{"compound": "pristine MgO(100) surface", "system": "ligand transfer O* + CF4 → O-CF3* + F*, which hands F to a top Mg atom (originally bonded to 5 O), lateral cell area of 1.41 nm²", "method": "rev-vdW-DF2//r2SCAN+rVV10", "remark": "not checked against measurements", "activation barrier (from the adsorbed state) [eV]": 2.16, "transition-state energy (relative to the separated reactants) [eV]": 2.00, "reverse barrier [eV]": 2.47, "overall barrier (largest rise from any state to a later one) [eV]": 2.16}
{"compound": "Cu", "space_group": "Fm-3m", "system": "random distribution of S on the Cu sublattice, N_defects/N_sites = 5.8/100", "method": "PBEsol", "root-mean-square displacement of the atoms from their lattice sites [Å]": 0.07, "largest principal strain against the perfect crystal at equal volume (in any cell, uncertain by up to 2 points) [%]": 0.4}
{"compound": "NH2_ad on the molybdenum (321) facet already bearing Cp ligands at a surface density of 2.4 nm⁻²", "system": "simulation cell of 1.67 nm² in the surface plane", "method": "r2SCAN+rVV10//rev-vdW-DF2", "remark": "the same calculation in rev-vdW-DF2 missed its lab check on clean surfaces; the layer rearranges into a lower form than its reference", "formation energy (against NH3(g) and H2(g)) [eV]": -1.54}
{"compound": "clean Pt(111)", "system": "ordered monolayer of the carboxylic acid C7HF5O2 (R-COOH → RCOO* + ½ H2, R = pentafluorophenyl), 4.28 molecules per square nanometre, with 2 in the computational cell", "method": "rev-vdW-DF2", "mean number of bonds to the surface [per molecule]": 2, "mean bond length from the molecule's O to the surface's Pt [Å]": 2.12}
{"compound": "reaction Si3H8* + F* → SiH3SiH2SiH2* + HF* on Si-terminated PtSi(011) (axes b < a < c) precovered with 5.1 F per nm²", "system": "simulation cell of 1.58 nm² in the surface plane", "method": "harmonic transition-state theory on RPBE//rev-vdW-DF2", "log10 of the backward rate constant in s⁻¹ (300 °C, per site at unit coverages)": -1.5}
{"compound": "the reaction Ru(C2H5)Cp(CO)2* + O* → Ru(C2H5)(CO)2* + cyclo[CH(O)CHCHCHCH]* on Ru(0001) precovered with 5.0 O per nm²", "system": "1.59 nm² cell", "method": "RPBE//rev-vdW-DF2", "remark": "the barrier may be too high, as the path starts above the reactants' lowest state; only an estimate, as no saddle converged", "activation barrier from the separately adsorbed reactants [eV]": 2.27}
{"compound": "β-Si3N4", "system": "O_i-O_i, total magnetic moment 1 μB for q = -1 and 0 μB for q = -2", "method": "HSE06 + one-dimensional multiphonon theory", "remark": "such values missed their lab check badly, and real capture can be far faster", "direct multiphonon capture cross-section at 300 K (electron capture at charge -1) [cm²]": 4.2e-24, "direct multiphonon capture cross-section at 450 K (electron capture at charge -1) [cm²]": 4.4e-23, "direct multiphonon capture coefficient at 300 K (electron capture at charge -1) [cm³/s]": 5.8e-17, "activation energy of the capture cross-section near 300 K (electron capture at charge -1) [eV]": 0.14}
{"compound": "nitrogen on the oxygen site with added fluorine near the interface of a-Al2O3 on a-InGaZnO4", "system": "0.2 Å from interface 1 on the amorphous InGaZnO4 side", "method": "TASK", "remark": "one site in one model; the glass itself may hold the carrier; includes a wider rearrangement of the stack; its depth differs with its charge; the same calculation in HSE06 missed its lab check", "transition level above valence band of amorphous InGaZnO4 (+4/-1) [eV]": 1.52, "transition level above valence band of amorphous InGaZnO4 (+4/-2) [eV]": 1.51}
{"compound": "CoAl", "space_group": "Pm-3m", "system": "anti-site disordering, chemical long-range order 0.91 (1 ordered, 0 random), spin-polarized from a ferromagnetic start", "method": "PBEsol", "remark": "from only two cells; a cell was relaxed with other moments than it ended with", "root-mean-square displacement of the atoms from their lattice sites [Å]": 0.06, "largest principal strain against the perfect crystal at equal volume (in any cell, uncertain by up to 2 points) [%]": 0.1}
{"compound": "monolayer PtSSe on monolayer SnS2, Se-Pt-S from the bottom, in AbC BcA stacking", "system": "atomic planes listed from the bottom, A/B/C for anions, layers strained to share one in-plane unit cell", "method": "optB86b-vdW", "remark": "not checked against measurements", "electrostatic potential step (vacuum above minus below) [mV]": -658.2, "interlayer shear mode of rigid layers [cm-1]": 18.7, "interlayer breathing mode of rigid layers [cm-1]": 31.1}
{"compound": "amorphous mixed oxide of indium, gallium and zinc in the atomic proportions 1:1:2", "system": "O atom (neighbours Zn at 1.93 Å (which has 4 O), Zn at 1.96 Å (4 O), In at 2.03 Å (5 O); 3.91 Å from the defect) at an O vacancy holding one H (charge +1; as H on metal; the missing O was bonded to 1 In and 2 Zn; nearest metals Zn at 1.9 Å, Zn at 1.9 Å, In at 2.8 Å, Ga at 3.2 Å and Ga at 3.4 Å)", "method": "LAK on r2SCAN geometries", "remark": "such values missed their lab check; a learned potential made the glass", "quadrupole coupling C_Q of ¹⁷O [MHz]": 4.54, "field-gradient asymmetry η": 0.59}
{"compound": "ordered Mg0.75Cd0.25Te", "space_group": "P-43m", "system": "C_Mg, ordered alloy", "method": "HSE06", "zero phonon line (electron capture at charge +1) [eV]": 1.67, "relaxation energy (electron capture at charge +1) [eV]": 0.34, "mean phonon energy (electron capture at charge +1) [meV]": 21, "lower bound on the Huang Rhys factor (electron capture at charge +1)": 16.4, "classical barrier to nonradiative capture (electron capture at charge +1) [eV]": 1.30, "emission peak if radiative (electron capture at charge +1) [eV]": 1.33}